Crystal  Space group  Functional  Transverse acoustic velocity vT in polycrystalline form [km s⁻¹]  Elastic Debye temperature θD [K]
Ni10SnSi  C2/m  PET-OMat-S (machine-learned potential)  2.744  406.9
Cd2Pb4SeS3Te2  Cm  PBEsol  1.661  186.3
Al2GaInN4  Amm2  PBEsol  4.199  610.9
InAuCs2H6  Cm  r2SCAN  0.991  117.7